DFT results

Crystal, Space group, Case, Functional, Remark, Result
bare (100) face of TiN, -, "reaction Ru(dmbd)(CO)3 → Ru(dmbd)(CO)2* + CO* (Ru(dmbd)(CO)3 = tricarbonyl(2,3-dimethylbutadiene)ruthenium) at a full inhibitor layer of butanal (bound by butanal → C4H7O* + ½ H2; 5.6 per nm²), 1.78 nm² cell", rev-vdW-DF2//r2SCAN+rVV10, "not checked against measurements; a higher saddle may lie on the way; from a constrained structure, not a true saddle; the inhibitors move aside, over an unknown barrier; the true top may be higher", "transition-state level, with the zero of energy at the separated reactants 2.76 eV; reaction barrier from the adsorbed state 3.33 eV; shift of the transition-state energy by the inhibitor, inhibited less uninhibited surface, each at its best site 3.32 eV"
Cu substituting for Mo at the coincidence interface of tetragonal MoSi2(110) with Ti-terminated TiN(111), -, "one solute atom per 0.71 nm², matched at 4:9 surface cells, rotated by 0.1°, TiN strained by 0.9% and 0.6%", PBEsol, "not checked against measurements; an idealized interface, with no sites tried inside the TiN", "segregation energy at the most stable site, relative to a substitutional site in bulk MoSi2 (negative = favorable segregation) -2.18 eV"
NHN* → NH* + N* on Mo(111), -, -, r2SCAN+rVV10//rev-vdW-DF2, the same calculation in rev-vdW-DF2 missed its lab check, activation energy (Ea) relative to the adsorbed reactant state 0.12 eV
reaction Co(Cp)* + H* → Co* + CpH* on Co(0001), -, -, RPBE//rev-vdW-DF2, "only an estimate, as no saddle converged", barrier height from the separately adsorbed reactants 2.07 eV
an extra Al atom in amorphous Pd80Si20, -, "relaxed from the largest voids, mean over sites", PBEsol on r2SCAN geometries, not checked against measurements; a learned potential made the glass; other atoms move most in some hops, solution energy at the transition state of the lowest-barrier hop (bulk Al reference) -0.81 eV
"electron-induced cleavage of a free WCl4(NH2) molecule into neutral WCl4, the NH2⁺ fragment ion and 2 outgoing electrons", -, -, r2SCAN-D4//ωB97X-D3(BJ), not checked against measurements, thermochemical threshold at 0 K 14.19 eV
"aqueous conversion of [Mg(C2H4NO2)(H2O)4]⁺ (octahedral, singlet, ligand bound by 1 amine N and 1 carboxyl O) to [Mg(C2H4NO2)(H2O)3]⁺ (trigonal bipyramidal, singlet, ligand bound by 1 amine N and 1 carboxyl O)", -, "balanced by liquid water; ligand, in any protonation state: glycinate", LC-ωPBE-D3(BJ)/SMD//B3LYP-D4 with no outer waters, not checked against measurements, standard Gibbs energy change at 25 °C 10.6 kJ/mol
orthorhombic Ca2MgPd2, Immm, "r2SCAN structure, axes a < b < c", HSE06, -, Sharvin conductance per unit area through the (001) plane 0.445 ×10¹⁵ S/m²; Sharvin conductance per unit area through the (100) plane 0.538 ×10¹⁵ S/m²; Sharvin conductance per unit area through the (010) plane 0.514 ×10¹⁵ S/m²; Sharvin conductance per unit area through the (110) plane 0.548 ×10¹⁵ S/m²; Sharvin conductance per unit area through the (101) plane 0.554 ×10¹⁵ S/m²; Sharvin conductance per unit area through the (011) plane 0.512 ×10¹⁵ S/m²